[r2SCAN+rVV10//rev-vdW-DF2] Ru(CH2CHCHCH2)(PhEt) adsorbed on Ru(0001) precovered with 7.5 NH per nm², 1.59 nm² cell, PhEt: ethylbenzene (remark: the same calculation in rev-vdW-DF2 missed its lab check on clean surfaces; an adsorbate's ring lies on the surface, and has nearly left its metal; a bond is so stretched that an adsorbate may be little more than its pieces; the layer has a lower arrangement that the search missed): change in adsorption energy from the clean surface (positive if weaker) = 1.92 eV
[rev-vdW-DF2] Rh(111) precovered with 6.4 CH3/nm² and bearing adsorbed Rh(C2H4)2(acac), 1.57 nm² cell, acac: acetylacetonate (remark: this method missed its lab check on clean surfaces; it may split as it lands; it binds differently on the clean surface): change in adsorption energy from the clean surface (positive if weaker) = 1.56 eV
[r2SCAN+rVV10//rev-vdW-DF2] MoO2I2 adsorbed on Si-precovered Mo(321) with 5.4 Si atoms per nm², supercell area of 1.11 nm² (remark: the same calculation in rev-vdW-DF2 missed its lab check on clean surfaces; it may split as it lands; the clean surface was searched harder than the layer): change in adsorption energy from the clean surface (positive if weaker) = 2.84 eV
[optB88-vdW//rev-vdW-DF2] Ir(Me-amd)(CO)2 adsorbed on Ir(111) precovered with 11.2 Al per nm², 1.61 nm² cell, Me-amd: N,N'-dimethylacetamidinate (remark: the same calculation in rev-vdW-DF2 missed its lab check on clean surfaces; the surface itself rearranges; an adsorbed state may be short-lived; the search may have missed a lower arrangement of the layer; it binds differently on the clean surface): change in adsorption energy from the clean surface (positive if weaker) = -0.81 eV
[optB88-vdW//rev-vdW-DF2] Co(CO)3(NO) adsorbed on Si-terminated CoSi2(111) precovered with 5.4 N per nm², 1.12 nm² cell (remark: the same calculation in rev-vdW-DF2 missed its lab check on clean surfaces; the surface itself rearranges; the layer rearranges into a higher form than its reference, and a lower one may exist; the layer has a lower arrangement that the search missed; may include a further rebuilding of the surface; the layer is metastable; it binds differently on the clean surface): change in adsorption energy from the clean surface (positive if weaker) = -1.45 eV